Computed values

At the HSE12s level, zinc-blende indium bismuthide (remark: doubtful: it includes the strain energy of another functional's geometry) shows an energy relative to the P4/nmm structure of -55.23 meV/atom.
At the B1WC level, LaSF (P-6m2) (remark: doubtful: it includes the strain energy of another functional's geometry) shows an energy relative to the P4/nmm structure of 68.47 meV/atom.